{"compound": "MgTi₂Ir₂Sn₂", "space_group": "I4̄2d, No. 122", "method": "r2SCAN with independent particles and HSE06's gap", "limiting solar efficiency of a film 30 nm thick [%]": 17.3}
{"compound": "MgTi2Rh2Sn2", "space_group": "I-42d", "method": "r2SCAN with independent particles and HSE06's gap", "limiting solar efficiency of a film 30 nm thick [%]": 17.3}